Formula, Space group, Theory, Result
NdHoSiO4Te, Pbcm, "the study of doping limits (r2SCAN, against HSE06's band edges)", p-type doping limit above the valence-band top 0.16 eV; n-type doping limit below the conduction-band bottom 0.88 eV
orthorhombic CdInAsTe, Pmn2₁, "the study of doping limits (r2SCAN+rVV10, against HSE06's band edges)", p-type doping limit above the valence-band top 0.09 eV; n-type doping limit below the conduction-band bottom -0.53 eV
BaAgCuGeS4, I-4, "the study of doping limits (r2SCAN, against HSE06's band edges)", p-type doping limit above the valence-band top -0.24 eV; n-type doping limit below the conduction-band bottom 1.17 eV
BaCuScSe3, Cmcm, "the study of doping limits (r2SCAN, against HSE06's band edges)", p-type doping limit above the valence-band top -0.62 eV; n-type doping limit below the conduction-band bottom 0.40 eV
Ga2AsTe, P-3m1, "the study of doping limits (r2SCAN+rVV10, against HSE06's band edges)", p-type doping limit above the valence-band top 0.04 eV; n-type doping limit below the conduction-band bottom 0.26 eV
rhombohedral Ba₂HoBiO₆, R3̄, "the study of doping limits (r2SCAN, against HSE06's band edges)", p-type doping limit above the valence-band top 1.08 eV; n-type doping limit below the conduction-band bottom 0.43 eV
SrYAgS3, C2/m, "the study of doping limits (r2SCAN, against HSE06's band edges)", p-type doping limit above the valence-band top -0.11 eV
monoclinic TiB₂O₅, P2₁/c, "the study of doping limits (r2SCAN, against HSE06's band edges)", p-type doping limit above the valence-band top 1.43 eV; n-type doping limit below the conduction-band bottom -0.81 eV
Na3AuO2, P42/mnm, "the study of doping limits (r2SCAN, against HSE06's band edges)", p-type doping limit above the valence-band top 0.04 eV
CdZn2Sn3N6, I-4, "the study of doping limits (r2SCAN+rVV10, against HSE06's band edges)", p-type doping limit above the valence-band top 1.49 eV; n-type doping limit below the conduction-band bottom -1.63 eV
monoclinic Ba₂Y₂O₅, C2/m, "the study of doping limits (r2SCAN, against HSE06's band edges)", p-type doping limit above the valence-band top 0.85 eV
Na2InGaTe4, I-42m, "the study of doping limits (r2SCAN+rVV10, against HSE06's band edges)", p-type doping limit above the valence-band top -0.16 eV; n-type doping limit below the conduction-band bottom 0.02 eV
rhombohedral ordered Ga₀.₅Al₀.₅GeSe, R3m, "the study of doping limits (r2SCAN+rVV10, against HSE06's band edges)", p-type doping limit above the valence-band top -0.66 eV; n-type doping limit below the conduction-band bottom 0.37 eV
orthorhombic Sr₂SnSe₄, Ama2, "the study of doping limits (r2SCAN+rVV10, against HSE06's band edges)", p-type doping limit above the valence-band top 0.69 eV; n-type doping limit below the conduction-band bottom 0.96 eV; higher doping limit 0.96 eV
triclinic Bi₂SnTeO₈, P1̄, "the study of doping limits (r2SCAN, against HSE06's band edges)", p-type doping limit above the valence-band top 2.02 eV; n-type doping limit below the conduction-band bottom 0.99 eV
Mg8ZnSe9, P3m1, "the study of doping limits (r2SCAN+rVV10, against HSE06's band edges)", p-type doping limit above the valence-band top 0.33 eV; n-type doping limit below the conduction-band bottom 0.69 eV; lower doping limit 0.33 eV